compound & space group & system & theory & remark & calculated band-gap energy [eV] \\
\hline
Nb2MoNi & P4/mmm & (110) surface, 6.8 Å film & r2SCAN+rVV10 & - & 0.00 \\
Cu6BiPS8 & F-43m & - & SOGGA11 & - & 0.00 \\
Zr8Cu & I4/mmm & (001) surface, 4.2 Å film & hybrid DFT (HSE06) & - & 0.00 \\
Pd3AgZn(001) slab & C2/m & t_film = 21.1 Å & N12 & - & 0.00 \\
Nb5Mo4Al & P4/mmm & - & DFT (PBEsol) & - & 0.00 \\
ScAuZnAl & - & (110) film, thickness ≈ 9 Å, Li substituted for the outermost Zn & DFT (r2SCAN) & - & 0.00 \\
LiLaAg2P2(10-10) slab & P-3m1 & t_film = 3.7 Å & hybrid DFT (HSE06) & doubtful: the gap is so narrow that the bands may be crossed or inverted & 0.11 \\
La3CoAl3Si2(10-10) slab & P-62m & t_film = 18.4 Å & DFT (LDA) & - & 0.00 \\
Hf3Si & Pm-3m & (111) surface, 9.7 Å film & hybrid DFT (HSE06) & - & 0.00 \\
AsNO & Cc & - & hybrid DFT (HSE06) & - & 4.11 \\
ZrAu2Al(110) slab & Fm-3m & t_film = 7.0 Å & DFT (PBEsol) & - & 0.00 \\
Mg2C3 & C2/m & (100) surface, 18.6 Å film & N12-SX & - & 1.64 \\